Q: What does r²SCAN give for the (20$\bar{2}$1) facet of Mg$_{16}$TeSe$_{12}$S$_{3}$ [No. 194]?
A: The surface energy is 0.62 J/m2.

Task: estimate the r²SCAN result for the (100) facet of MgRe$_{2}$N$_{4}$ [No. 58] (remark: may be polar).
Answer: surface energy 2.55 J/m2

Task: estimate the r²SCAN result for the (0001) facet of ZrPb$_{2}$ [No. 180].
Answer: surface energy 0.99 J/m2

Q: What does r²SCAN give for the (101) facet of ZnGa$_{5}$ZrN$_{7}$ [No. 4]?
A: The surface energy is 1.68 J/m2.

Q: What does r²SCAN give for the ($\bar{1}$21) facet of Lu$_{8}$Hf$_{6}$O$_{23}$ [No. 1]?
A: The surface energy is 1.16 J/m2.

Q: What does r²SCAN give for the (211) facet of WC [No. 221]?
A: The surface energy is 0.85 J/m2.
Experimentally, WC (P-6m2) has a mean surface energy of 2.8 J/m².

Task: estimate the r²SCAN result for the (111) facet of Os$_{2}$FeSb [No. 225].
Answer: surface energy 1.40 J/m2

Q: What does r²SCAN give for the (0001) facet of KSrSc$_{6}$Au$_{8}$Ge$_{8}$ [No. 157]?
A: The surface energy is 0.54 J/m2.

Q: What does r²SCAN give for the (0001) surface of Ti3H [R3m]?
A: The surface energy is 0.98 J/m2.

Task: estimate the r2SCAN+rVV10 result for the (001) facet of Ag$_{2}$MgSiSe$_{4}$ [No. 121] (remark: may be polar).
Answer: surface energy 1.14 J/m2

Q: What does r2SCAN+rVV10 give for the (011) facet of InGa$_{2}$S$_{4}$ [No. 1]?
A: The surface energy is 0.54 J/m2.

Task: estimate the r²SCAN result for the (211) facet of Pb$_{2}$Ru$_{2}$O$_{7}$ [No. 227].
Answer: surface energy 0.89 J/m2

Q: What does r²SCAN give for the (131) facet of ScIr$_{3}$Ga$_{2}$ [No. 65]?
A: The surface energy is 1.60 J/m2.

Task: estimate the r²SCAN result for the (101) facet of Ni$_{5}$AlP [No. 123] (NSP calculation).
Answer: surface energy 2.27 J/m2

Q: What does r2SCAN+rVV10 give for the (100) surface of HgCd3Te4 [P-43m]?
A: The surface energy is 0.34 J/m2.

Task: estimate the r2SCAN+rVV10 result for the (100) facet of Be$_{2}$TeSe [No. 33].
Answer: surface energy 0.57 J/m2